Simulation summary

Formula & Space group & System & Functional & Remark & Result \\
\hline
Si(111) with one Si-H bond per outermost atom, of which 2.6 per nm² are converted to Si-Cl & - & recoil ejection of Cl from the surface, outermost Cl atom with 1 Cl-Si bond to the surface, recoil along the outward surface normal, 1.15 nm² cell, 0 K & r2SCAN molecular dynamics & not checked against measurements & outward kinetic energy of the emitted chlorine atom far from the surface, estimated for a recoil of 4.929 eV 0.16 eV; outward kinetic energy of the emitted chlorine atom far from the surface, estimated for a recoil of 6.103 eV 1.52 eV \\
monoclinic hafnium oxide & P2$_1$/c & Fe interstitial defect (Fe$_\text{i}$), charge +1, spin 3/2, about Ci symmetry, nucleus: O with 4 Hf at 2.16 to 2.26 Å, 3.11 Å from the atom with the most spin, mean of 2 alike & PBEsol on HSE06 geometries & the sign means little, as η is near 1 & e²qQ/h for ¹⁷O 0.46 MHz \\
copper interstitial in amorphous Ti$_{37}$Al$_{27}$C$_{36}$ & - & largest interstitial voids as initial sites, relaxed, arithmetic mean over sites & RPBE on r2SCAN geometries & not checked against measurements; a learned potential made the glass & solution energy with bulk copper as the reference state -0.06 eV \\
SiGe (F-43m) with Bi on 3.7% of the Ge sites (8.7×10²⁰ cm⁻³) & - & ordered alloy, periodic array of neutral dopants, at the undoped r2SCAN lattice, no spin-orbit coupling & r2SCAN & the same calculation in HSE06 missed its lab check & Drude effective mass of the dopant-free host with as many conduction electrons, modelled with rigid bands 0.377 mₑ; unscreened plasma frequency ħω_p (rigid-band model of the undoped host, same electron density) 1.78 eV \\
bilayer of WSSe (S-W-Se from the bottom) on MoSSe (S-Mo-Se from the bottom) in AbA CbC stacking & - & stacking listed bottom to top, anions in uppercase, layers strained to a common in-plane lattice constant & LDA & not checked against measurements & valence-band maximum (VBM) vs. vacuum above the slab -4.766 eV; CBM energy referenced to the top-surface vacuum level -3.598 eV \\
gaseous Co(CO)2(NO)(NCMe)⁻ & - & doublet, anion of: (acetonitrile)dicarbonyl(nitrosyl)cobalt & ωB97X-D3(BJ) & the ion is at best metastable & Hirshfeld spin population on the nitrosyl ligand 1.46; Hirshfeld spin population on the acetonitrile ligand 0.03 \\
N at the (10$\bar{1}$2)[1$\bar{2}$10] symmetric tilt boundary in hexagonal close-packed Ru & - & solute coverage 1.46 atoms/nm² & RPBE & the same calculation in r2SCAN missed its lab check & E$_{seg}$ at the most stable site (reference: most stable site in bulk Ru, negative = bound) -0.97 eV \\
loss of one O atom from adsorbed COOH to the Ir(111) surface, leaving COH* and O* & - & - & rev-vdW-DF2 & - & TS O···C distance (bond cleavage) 1.87 Å; transition-state imaginary-mode wavenumber with immobile slab atoms, sign dropped 500 cm^-1; net QTAIM charge on the adsorbate in the transition state -0.67 e; zero-point energy correction to the forward activation energy -0.09 eV \\
Ta adatom on the Si/Ta-terminated (110) surface of CuAl$_2$-type Ta$_2$Si & - & without reconstruction, thermodynamically most stable termination & PBEsol + transition-state theory with r2SCAN vibrations & the same calculation in r2SCAN missed its lab check on pure metals' adatoms; its lowest form is Ta on Si's site plus Si adatom; this ideal face wouldn't be stable in equilibrium & lg D$_{defect}$ (D in cm²/s, 300 °C, ⊥ [001]) -20.8; log10 of the surface mass-transport diffusivity δD (cm³/s) at 100 °C across [001], stoichiometric crystal -56.9; log10 of the surface mass-transport diffusivity δD (cm³/s) at 300 °C across [001], stoichiometric crystal -40.2; log10 of the surface mass-transport diffusivity δD (cm³/s) at 400 °C across [001], stoichiometric crystal -35.6 \\
C & Fd-3m & under a constant hydrostatic pressure of 4 GPa, in tension along [100], other stresses relaxed, stress and strain counted from the hydrostatic state & r2SCAN & - & tensile stress (true) at 30% extension 212.5 GPa \\
amorphous In-Ga-Zn oxide (In:Ga:Zn = 2:2:1) & - & O atom (bonded to 2 In and 1 Ga at 1.92 to 2.10 Å), defect-free, quenched sample 3 & r2SCAN with semicore states & such values missed their lab check; a learned potential made the glass & NQCC C_Q for ¹⁷O 4.56 MHz \\
the gas-phase reaction Hdmap → CH3CHCHN(CH3)CH3 + H2O & - & Hdmap: 1-dimethylamino-2-propanol & r2SCAN-D4//PBE0-D3(BJ) & the same calculation in ωB97M-V missed its lab check on main-group barriers & enthalpy barrier at 298 K for one step 257.1 kJ/mol \\
low-density amorphous InGaZnO$_4$ (5.53 g/cm³) & - & In atom (bonded to 5 O; to 6 O without the defect; 2.38 Å from the defect) at an O vacancy (charge 0; the missing O was bonded to 3 In and 1 Ga; nearest metals In at 2.2 Å, Ga at 2.2 Å, In at 2.4 Å, In at 2.8 Å and In at 3.0 Å) & r2SCAN & such values missed their lab check, which had only other elements; a learned potential made the glass & ¹¹⁵In NQCC (C_Q) 138 MHz; electric-field-gradient (EFG) asymmetry η 0.81 \\
In2O3 (Ia-3) with W on 3.12% of the In sites (9.5×10²⁰ cm⁻³) & - & periodic array of neutral dopants, site beside 6 O, at the undoped r2SCAN lattice, second-lowest competing form, moved to the site beside 6 O, site symmetry -3 & r2SCAN & not checked against measurements & energy relative to the preferred form with site symmetry 2 0.66 eV; average bond length around W 2.003 Å; W off-center displacement 0.00 Å \\
SiMe4 adsorbed on Ge(100)-(2×1), with one H on each dimer atom & - & molecularly adsorbed at 0.78 per nm² & rev-vdW-DF2//r2SCAN+rVV10 & not checked against measurements & adsorption energy E$_{ads}$ (negative = exothermic) -0.27 eV \\
bcc W Σ3 (111)[1$\bar{1}$0] symmetric tilt GB with P at the boundary & - & interstitial solute, 2.87×10¹⁴ atoms/cm² & r2SCAN & - & nearest-neighbor P-W distance (shortest) 2.29 Å; q$_{Bader}$(P solute) -1.08 e; dilation normal to the GB plane relative to the clean GB 0.23 Å \\
a-AlOF & - & reaction Al(CH3)* + F* + Al(CH3)3(g) → Al(CH3)2* + AlF(CH3)2(g) at a top Al atom (originally bonded to 4 F and 2 O), after surface restructuring, in a cell of 1.39 nm² & ωB97M-V//r2SCAN+rVV10 & not checked against measurements; a state may be metastable; one site of one small amorphous model & reaction energy of ligand uptake 0.80 eV \\
gaseous Si(SiMe3)Cl2 & - & name: dichloro(trimethylsilyl)silicon & r2SCAN-D4//ωB97X-D3(BJ) & not checked against measurements & vertical ionization energy 7.65 eV; vertical electron affinity 1.19 eV; electron affinity (adiabatic) 1.96 eV; vertical detachment energy (VDE) of the anion 2.52 eV \\
amorphous In-Zn oxide (In:Zn = 1:1) & - & O atom (bonded to 2 In and 1 Zn; 2.82 Å from the defect) at an O vacancy (charge +2; the missing O was bonded to 3 In and 2 Zn; nearest metals In at 2.0 Å, In at 2.4 Å, Zn at 2.5 Å, Zn at 2.7 Å and In at 2.7 Å) & LAK on r2SCAN geometries & such values missed their lab check; a learned potential made the glass & NQCC C_Q for ¹⁷O 3.43 MHz \\
CH$_3$-terminated amorphous SiO$_2$ (4.1 Si-CH$_3$ nm⁻²) & - & C atom (in C3H6O2; bonded to 2 O and C, and to C of the surface) of reacted EtCOOH (turned into C4H9O2 (with CH3 from the slab, on Si)), adsorption density 0.69 nm⁻² & PBEsol ΔSCF on r2SCAN+rVV10 geometries & its lab check passed, but had no case like this; one small patch, and a learned potential made the glass; other products may be lower & binding energy E$_b$ of the carbon 1s level with respect to the vacuum level of the surface without adsorbates (calibrated to one measured line) 293.05 eV \\
zinc-blende aluminum arsenide & F$\bar{4}$3m & Al-site Ba (Ba$_\text{Al}$), using elemental reference phases for the atomic chemical potentials & HSE06 & not checked against measurements & defect formation energy E^f for a mid-gap Fermi level 2.02 eV; equilibrium charge state for a mid-gap Fermi level 0.00 e; charge-state 0 formation energy (E$_F$ at the VB maximum) 2.02 eV; charge-state -1 formation energy (E$_F$ at the VB maximum) 3.18 eV \\
Se solute atom in the Σ9 (221)/[1$\bar{1}$0] symmetric tilt GB of face-centred cubic Cu & - & X_Cu substitutional at the GB, distance to GB plane 0.5 Å, one X atom per 0.77 nm² & r2SCAN & this method missed its lab check & segregation energy from substitutional solution in bulk copper (negative when the solute is bound) -0.64 eV \\
otherwise clean AlN(10$\bar{1}$0) surface & - & reaction In(CH3)3(g) + NH2* → NH(In(CH3)2)* + CH4(g) (exchange with a surface group; the two bonds swap partners) at a surface Al atom, neighbouring N atom carrying H, lateral cell area 1.23 nm² & ωB97M-V//r2SCAN+rVV10 & not checked against measurements; other bonds change too; the reference surface relaxed to a lower form; the surface rearranged as it relaxed & activation energy of the reverse reaction starting from the adsorbed products 1.41 eV \\
pair of neutral F and Cs atoms in vacuum & - & head-on approach along the lowest potential curve found, at the stated c.m. energy & scalar-relativistic MP2 & not checked against measurements & r$_{min}$ at 1000 eV 0.4933 Å; r$_{min}$ at 3000 eV 0.3254 Å \\
bare α-Al2O3(0001) & - & ordered monolayer of the alcohol C18H38O (R-OH → RO* + H*, R = octadecyl, H* on a surface anion), 2.56 molecules per nm², 1 per cell & r2SCAN+rVV10 on rev-vdW-DF2 geometries & not checked against measurements & ΔE$_{rxn}$ per molecule (vs uncoated surface + gas, negative if favourable) -3.22 eV \\
GaN (wurtzite), Yb content 16.7% of cation sites & - & stress-free, Ga$_{40}$Yb$_8$N$_{48}$ SQS supercell, one configuration, monodomain & r2SCAN & the same calculation in r2SCAN+rVV10 missed its lab check & piezoelectric charge coefficient (d33) 6.5 pm/V; piezoelectric charge coefficient (d31) -2.9 pm/V; piezoelectric charge coefficient (d15) -3.6 pm/V; thin-film piezoelectric coefficient d33,f along c, substrate-clamped 4.28 pm/V \\
reaction Ta(N(CH3)2)2(NH3)* → Ta(N(CH3)2)2* + NH3* on N-terminated ε-TaN(10-11) & - & - & harmonic transition-state theory on optB88-vdW//rev-vdW-DF2 & the same calculation in rev-vdW-DF2 missed its lab check on barriers & log10 of the forward rate constant in s⁻¹ at 200 °C 7.2; log10 of the forward rate constant in s⁻¹ at 300 °C 8.5; log10 of the forward rate constant in s⁻¹ at 400 °C 9.4; 300 °C reverse rate constant per site at unit coverages, log10(k/s⁻¹) 2.7 \\
gaseous MoO2S & - & name: dioxosulfidomolybdenum & ωB97M-V//ωB97X-D3(BJ) & - & E(cation, optimized) − E(cation, neutral geometry) -0.30 eV; negative-ion energy change on relaxing from the neutral's geometry -0.28 eV \\
(0001) face of beta-Si$_3$N$_4$ carrying 6.0 NH$_2$ sites and 6.0 NH sites per nm² & - & gain peak (mostly the symmetric C-H stretch of CH3 bonded to N) in the infrared difference spectrum (after less before, reacting groups only, field normal to the surface, 20 cm-1 line width) of the step N-H* + HfCp(NMe2)3 → N-Hf(C5H5)(NMe2)2* + HNMe2, 1.5 nm² surface cell & r2SCAN+rVV10 & not checked against measurements; the product may have lower forms & per-cell gain in infrared absorption intensity, given as that of one equally tall line 130 km/mol \\
dissociative attachment of an electron to the isolated 1:1 tetrahydrofuran adduct of BBr$_3$ to give the BBr$_3$⁻ anion and free THF & - & thf: tetrahydrofuran & B2GP-PLYP-D3(BJ)//ωB97X-D3(BJ) & not checked against measurements & thermodynamic threshold energy at 0 K 0.01 eV \\
polar orthorhombic (Pca21) ZrO2 with Sc on 6.25% of the cation sites and compensating vacancies on 1.56% of the O sites & - & (111) film at -1% biaxial strain, one quasi-random Zr30Sc2O63 cell, single domain, axis 1 the long one and 3 along the polarization as counted from fluorite & LDA & not checked against measurements & piezoelectric constant e$_{33}$ -1.74 C m⁻²; piezoelectric constant e$_{31}$ -0.69 C m⁻²; piezoelectric constant e$_{32}$ -1.64 C m⁻²; piezoelectric constant e$_{15}$ -0.09 C m⁻²; piezoelectric constant e$_{24}$ 0.78 C m⁻² \\
In-Ga-Zn oxide (amorphous, 1:3:2 metal atomic ratio) & - & Ga atom (bonded to 4 O; to 5 O without the defect; 3.23 Å from the defect) at an O vacancy (charge +2; the missing O was bonded to 1 In, 1 Ga and 1 Zn; nearest metals In at 2.4 Å, Zn at 2.4 Å, Ga at 3.2 Å, Ga at 3.3 Å and In at 3.4 Å) & HSE06 on r2SCAN geometries & such values missed their lab check; a learned potential made the glass; includes a lasting rearrangement of the glass & ⁷¹Ga NMR quadrupolar coupling parameter C_Q 16.2 MHz \\